Simulation summary

crystal	space group	system	functional	solution energy of Ga on the N site [eV]	solution energy of Ga on the N site at saturation [eV]	volume change per Ga atom substituting for N [Å³]
TiMoN₂	Pmmn, no. 59	dilute-limit Ga incorporation	r2SCAN meta-GGA	6.23	6.98	12.6
Zr5BN4	I4/m	dilute Ga solute	r2SCAN meta-GGA	2.33	3.66	14.8